Simulation summary

WC-type NbN (P-6m2), Mo substituting for Nb, 12.5% Mo by DFT-r2SCAN -> a-axis lattice constant 2.944 angstrom, c-axis lattice parameter 2.865 angstrom, average bond length at the dopant site (6 nearest neighbors) 2.207 angstrom, change in cell volume per atom -1.028 %